Computed values

According to HSE06, the (100) surface of MgPd5Zn2 intermetallic [I4/mmm, no. 139] (t_film = 6.1 Å) (remark: doubtful) has a N(E) within ~0.2 eV of EF of 0.216 states/eV per atom. According to r²SCAN, CuFe2Ge2 [Pmma] has a N(E) within ~0.4 eV of EF of 0.510 states/eV per atom, a spin polarization near EF of -31.33 % and a highest spin moment of any atom of 2.439 μB.